{"formula": "NaCl-type hafnium carbide", "xc": "DFT-PBE", "mean atomic volume [Å^3/atom]": 12.6}
{"formula": "MgAl3", "sg": "Cmmm", "case": "-3% biaxial strain in the (001) plane", "xc": "MACE-MPA-0 (machine-learned potential)", "mean atomic volume [Å^3/atom]": 17.5}
{"formula": "SnZnSe2", "sg": "#140", "xc": "RPBE", "mean atomic volume [Å^3/atom]": 24.4}
{"formula": "ordered In0.5Ga0.5As", "sg": "#156", "xc": "DFT-PBEsol", "mean atomic volume [Å^3/atom]": 25.4}